Simulation summary

According to rev-vdW-DF2, an ordered monolayer of the alcohol C4H10O (R-OH → RO* + H*, R = butyl, H* on a surface anion) on clean (10-10) facet of AlN (surface density 3.24 molecules per nm², 1 in each cell) (remark: not checked against measurements) has a per-molecule reaction energy ΔEr (from the uncoated surface and gaseous reactant, ΔEr < 0 favorable) of -3.59 eV and a reaction energy per unit area relative to the uncoated surface and gas-phase molecules (negative = favorable) of -11.6 eV/nm².
According to ωB97M-V/SMD//B3LYP-D4, the aqueous cleavage of the Zn-O bond of Zn(OH)(H2O)2-OSn(OH)3 (a cluster model of an oxide of In, Ga, Zn or Sn, such as IGZO or ITO) by H2O2 (keeping its O-O bond) (extra explicit waters: 3, etchant: 1 M, path: new group binds to the metal first) (remark: this method missed its lab check; includes the metal's uptake of water; the metal may hold too few waters; forms with a further bridge, which can be much lower, were left out) has a Gibbs energy change ΔG for forming the prereaction complex from the separated reactants at 25 °C of -102.0 kJ/mol, an activation free energy from the separated reactants to the first transition state (Zn–O bond formation) at 25 °C of -83.1 kJ/mol, a relative Gibbs energy of intermediate 1 (bond intact, new group other than H2O on the metal center, 25 °C, separated reactants = 0) of -93.7 kJ/mol, a relative free energy of the bond-intact second intermediate bearing a new non-aqua ligand on the metal (25 °C, sum of isolated reactants set to zero) of -92.1 kJ/mol, a G(TS3, Zn-O breaking) − ΣG(isolated reactants) at 25 °C of -66.3 kJ/mol and a Gibbs free energy change from the separated reactants to the product complex at 25 °C of -73.2 kJ/mol.
According to PBEsol on HSE06 geometries, the Sc_{Ga}–V_{N} pair in wurtzite gallium nitride (charge -1, spin 1, about Cs symmetry, nucleus: N with 4 Ga at 1.92 to 2.00 Å, 3.64 Å from the atom with the most spin, mean of 4 alike) (remark: the ground state is unsure) has an a_iso(¹⁴N) of 16.4 MHz, a nitrogen-14 anisotropic hyperfine parameter (A∥ − a)/2 of 1.50 MHz, a quadrupolar coupling constant CQ for nitrogen-14 of -0.19 MHz and a spin density integrated over the atom's Voronoi cell of 0.072 electrons.
According to HSE06-D3(BJ)//r2SCAN+rVV10 with a ωB97M-V cluster correction, the reaction O-H* + O-BF2* → (O)2BF* + HF (later ligand exchange; following O-H* + BF3 → O-BF2* + HF; the grafted B is bonded to one O and one OH of the surface) on amorphous SiO2 with a surface OH density of 4.1 nm⁻² (computational cell spanning 1.45 nm^2) (remark: r2SCAN+rVV10 missed its lab check on barriers; one patch of a glass that a learned potential made) has a reaction barrier of 1.09 eV and a reverse barrier from the adsorbed products of 0.63 eV.
At the r2SCAN level, Be on Ga's site next to Ga on As's site in zinc-blende GaAs (space group F-43m) (charge -1, C3v symmetry, local vibrational mode: the 2nd highest of 2) (remark: may lie within the host's longitudinal optical band) shows a kinetic energy distribution (KED) fraction for the Be atom in the defect of 0.84, a fraction of the mode's kinetic energy on an As atom 2.21 Å from the defect's Be (largest fraction among 3 such atoms) of 0.02, a mode kinetic energy fraction on As at 2.21 Å from the defect Be atom (2nd highest value among 3 such neighbors) of 0.02, a fraction of the mode's kinetic energy on an As atom 2.21 Å from the defect's Be (3rd largest fraction among 3 such atoms) of 0.02 and an angle of the mode eigenvector to a ⟨111⟩ axis at the defect's beryllium atom of 0 °.
According to LAK on r2SCAN geometries, an H atom (neighbours Zn at 1.67 Å (which has 3 O), Zn at 1.76 Å (3 O); nearest O at 2.72 and 2.75 Å) at interstitial H (charge -1; as H on metal; nearest metals Zn at 1.7 Å, Zn at 1.8 Å, Zn at 2.7 Å, Zn at 3.0 Å and Zn at 3.3 Å) in amorphous Ga-Zn-O with Ga:Zn = 1:2 (remark: such values missed their lab check, which had only other elements; a learned potential made the glass; usually not the lowest form at this charge; includes a lasting rearrangement of the glass) has a ²H quadrupolar coupling constant (C_Q) of 0.073 MHz and an electric-field-gradient (EFG) asymmetry η of 0.10.
At the r2SCAN+rVV10 level, O vacancy near the amorphous Y2O3/amorphous SiO2 interface (1.3 Å into the amorphous Y2O3 from interface 1, total charge 0, reaction: among the atoms of the O vacancy + H2, a step that breaks Y-O, Y-H, Y-O and Y-H and forms Y-H, Y-O, Y-H and Y-H) (remark: one path at one site in one model; an end point may not be fully relaxed; the path dips below its end; not checked against measurements) shows a relative energy of the final state (zero: separated neutral site and H2 gas molecule) of -1.91 eV.
At the r2SCAN level, Si on Hf's site in HfSiO4 (space group I41/amd) (net spin 1 μB at charge +1 and 0 μB at charge 0) (remark: the same atoms are lower as another defect; from an extrapolated curve; such values missed their lab check) shows a relaxation energy in charge state +1, from the equilibrium geometry of charge state 0 of 0.56 eV and a Huang-Rhys parameter for charge state +1, from the relaxed geometry of charge state 0 of 13.
At the r2SCAN+rVV10 level, the band of the antisymmetric C-H stretch of CH2 bonded to C and Ir (one mode per cell) at the reacting site after the step Ru(EtCp)2 → C14H17Ru* + H* (Ru(EtCp)2 dissociates at a C-H bond of an ethyl's CH3) on bare Ir(111) (1.0 nm² cell) (remark: not checked against measurements; the product may have lower forms) shows an IR intensity per cell with the field normal to the surface of 0.7 km/mol.
According to r2SCAN on r2SCAN+rVV10 geometries, a Cl atom (in Cl3Si; bonded to Si, and to Ru of the surface; one of 4 alike) of the adsorbed product of the step Si2Cl6 → SiCl3* + SiCl3* (SiCl3 = trichlorosilyl) on Ru(0001) with a quarter monolayer of atomic oxygen adsorbed at hcp hollows in a (2×2) arrangement (surface coverage 0.99 nm⁻²) (remark: the product may have lower forms) has a ground-state q_Bader(Cl) of -0.70 e, a Q_Bader of Cl (final state, incl. core-hole charge) of -0.09 e, a number of electrons gained by the adsorbate on core-hole formation from Bader analysis, which overestimates the charge transfer of 0.66 and a spread of initial-state Cl 2p3/2 binding-energy shifts over like sites (maximum minus minimum) of 0.43 eV.
At the HSE06 level, the Fe_{Ga}–Mg_{Ga} pair in beta-gallium oxide (space group #12) (charge +1, spin 3/2, on the Ga site with 6 O at a mean 2.00 Å and the Ga site with 6 O at a mean 2.00 Å, about C1 symmetry, nucleus: O with 1 Fe at 1.75 Å, 1 Ga at 1.92 Å and 1 Mg at 2.17 Å, 1.75 Å from the atom with the most spin) (remark: the ground state is unsure) shows a site-projected net spin of p character (PAW sphere) of 0.123 electrons.
At the optB88-vdW//rev-vdW-DF2 level, the reaction Al(N(CH3)2)3* + Ti(CH3)Cl3* → Al(N(CH3)2)3Cl* + Ti(CH3)Cl2* on Al-terminated Al3Ti(110) (remark: the same calculation in rev-vdW-DF2 missed its lab check) shows an activation energy Ea (reference: reactants adsorbed separately) of 1.24 eV.
According to detailed balance with unit sticking on r2SCAN+rVV10//rev-vdW-DF2, SiCl4 adsorbed on Rh(100) (remark: the same calculation in rev-vdW-DF2 missed its lab check on binding energies) has a log10(kd/s⁻¹) for desorption at 200 °C of 7.1, a log10(kd/s⁻¹) for desorption at 300 °C of 8.5 and a log10(kd/s⁻¹) for desorption at 400 °C of 9.4.
According to HSE06 on r2SCAN geometries, 4H-SiC (P63mc) with S on 2.78% of the Si sites (1.3×10²¹ cm⁻³) (periodic array of neutral dopants, site beside 4 C (hexagonal), at the undoped r2SCAN lattice, site symmetry m, no spin-orbit coupling) (remark: not checked against measurements; another form is close in energy, and other methods may prefer it) has a conduction band edge shift ΔEc on doping (lowest split level) of -1.719 eV, an unfolded spectral weight of the lowest component of the split conduction band minimum of 9 %, a shift with doping of the next-to-lowest level of the split conduction band minimum (CBM) of -0.004 eV, a Bloch spectral weight of the next-to-lowest level of the split CB edge of 51 %, an energy shift due to doping of the third-lowest-lying level of the split conduction band bottom of 0.050 eV and a spectral weight of the third-lowest component of the split conduction band edge of 21 %.
According to r2SCAN, a Zn atom (neighbours O at 1.90, 1.97 and 2.02 Å; H at 1.64 Å; nearest metal Zn at 2.72 Å; 1.64 Å from the defect) at an O vacancy with one H 2.3 Å away (charge -1; as H on metal; the missing O was bonded to 1 In, 1 Ga and 1 Zn; the metals nearest to the vacant site are Ga at 1.6 Å, In at 1.8 Å, Zn at 2.6 Å, Zn at 2.9 Å and Ga at 3.4 Å) in a-In–Ga–Zn–O with cation ratio In:Ga:Zn = 2:1:1 (remark: not checked against measurements; a learned potential made the glass; metals trap two of the electrons, and in HSE06 such forms are almost never as stable as charge +1; without the cell's charged background, about 0.2 eV higher per unit of positive charge; with the core hole its sign may differ) has an initial-state Zn 1s core-level binding energy shift relative to the Zn average in the defect-free film of -0.21 eV and an initial-state ΔBE(Zn 1s) vs. the same atom without the defect of -0.10 eV.
According to RPBE//rev-vdW-DF2, the reaction CH3CH(CH3)CH3* → CH3CH(CH2)CH3* + H* on Al-terminated γ-TiAl(110) precovered with 4.4 Al(CH3) per nm² (1.37 nm² cell) (remark: the reactant is unbound in this method, so this means little) has an intrinsic activation energy of the surface step, from the adsorbed reactant of 2.20 eV.
At the r2SCAN on r2SCAN+rVV10 geometries level, the reaction Ga-O + H2O → Ga-OH + H-O of one molecule with one Ga-O bond in InGaZnO4 in the amorphous state (at one 1.91 Å bond chosen for a low-energy saddle point, where the Ga under attack has 5 O neighbours and the leaving O has 2 Ga and 1 In, its other bonds lying at 104° and 105° to this one) (remark: barely checked against measurements; a learned potential made the glass; other bonds change too; probably about 0.2 eV too low, to judge by coupled cluster on molecules; the search is unsure in glasses with a metal; includes the molecule's move from another atom, where it may react more easily; a higher saddle may lie on the way) shows an activation energy relative to the molecule's lowest-energy state next to the bond of 0.87 eV.
According to r2SCAN on HSE06 geometries, the Li_{Mg}–H_{i} pair in periclase (magnesium oxide) (charge -1, spin 1/2, about C3v symmetry, nucleus: O with 1 H at 1.90 Å and 5 Mg at 1.98 to 2.14 Å, 1.9 Å from the atom with the most spin, mean of 3 alike) (remark: this charge is never the stable one) has a quadrupolar coupling constant χ of oxygen-17 of 0.60 MHz and a spin density integrated over the atom's Voronoi cell of 0.131 electrons.
According to r2SCAN+rVV10, Si(111) bearing one H per top Si atom, following adsorption of 6.9 H per nm² (in-plane supercell area: 1.15 nm2) (remark: a rebuilt layer, which a real surface needn't reach; this method missed its lab check on level shifts) has a highest occupied state of the slab's upper half relative to the vacuum level of -5.05 eV and an E_CBM − E_vac for the slab's top half of -3.66 eV.
At the HSE06 level, the Zr_{Hf}–Cu_{i} pair in monoclinic hafnium oxide (space group #14) (charge 0, spin 1/2, about C1 symmetry, nucleus: O with 3 Hf at 2.10 to 2.29 Å, 1 Cu at 2.19 Å and 1 Zr at 2.24 Å, 2.24 Å from the atom with the most spin) (remark: this charge is never the stable one) shows a site-projected net spin of p character (PAW sphere) of 0.043 electrons.
According to RPBE, the Σ3 (11-1)/(-1-15)[1-10] asymmetric tilt grain boundary in fcc Cu (cutoff 450 eV, 39-site bicrystal, shortest transverse dimension 2.5 Å, GBs spaced 14 Å, strained in tension along the normal at 0 K with transverse lattice vectors frozen) (remark: not checked against measurements; usually a few % past an instability) has a theoretical tensile strength (peak normal stress) of 13.2 GPa.
According to transition-state theory on r2SCAN+rVV10, one silicon atom on free-standing monolayer hexagonal BN with a 21.8° tilt boundary made of pentagons and heptagons, with B–B bonds (relaxed defect asymmetric between its two sides, one designated the upper) (remark: not checked against measurements; bonds of the sheet break open; the atom probably desorbs more easily than it passes; rough, by a factor of ten or more; no tunnelling) has a log10 k in s⁻¹ for penetration from the landing site, arrival from above, 25 °C of -24.6, a log10 of the prefactor for crossing the barrier through the sheet in s⁻¹ (from where it lands from above, 25 °C) of 11.9, a log10 k in s⁻¹ for penetration from the landing site, arrival from above, 400 °C of -4.1 and a log10 of the prefactor for crossing the barrier through the sheet in s⁻¹ (from where it lands from above, 400 °C) of 12.1.
At the ωB97M-V/SMD//B3LYP-D4 with no outer waters level, the aqueous conversion of [La(C2O4)(OH)(H2O)5] (distorted dodecahedral, singlet, ligand bound by 2 carboxyl O) to [La(C2O4)(OH)(H2O)3] (trigonal prismatic, singlet, ligand bound by 2 carboxyl O) (balanced by liquid water; ligand, in any protonation state: oxalate) (remark: not checked against measurements) shows a change in standard Gibbs free energy at 25 °C of -8.8 kJ/mol.
According to PBEsol ΔSCF on r2SCAN+rVV10 geometries, a surface Si atom (bonded to Si and 2 Ge, and to Cl of the adsorbate; 0.7 Å below the adsorbate-free surface's top heavy atom) beside intact adsorbed HfCl4 on bare Si0.5Ge0.5(100) in the p(2×2) buckled-dimer reconstruction (surface coverage 0.82 nm⁻²) (remark: its lab check passed, but had no case like this; one random arrangement of the alloy) has an EB(Si 2p3/2) (adsorbate-free surface E_vac = 0, calibrated to one experimental line) of 104.89 eV and a Si 2p3/2 binding energy shift relative to the substrate peak of 0.60 eV.